Computed values

At the PBEsol level, BaSrHfZrO6 (P4/nmm) shows a volume per atom of 14.2 Å^3/atom.
According to PET-OMat-S (machine-learned potential), hexagonal Al3Zr3C5 (P63/mmc, No. 194) (ε_biax = -2.4% in the (11-20) plane) has a volume per atom of 11.9 Å^3/atom.
At the PBE level, HfTi3O8 (Cmmm) (+3% biaxial strain in the (010) plane) shows a volume per atom of 11.7 Å^3/atom.
According to PET-OMat-S (machine-learned potential), TaNbN2 (Pmm2) (-1% biaxial strain in the (010) plane) has a volume per atom of 10.9 Å^3/atom.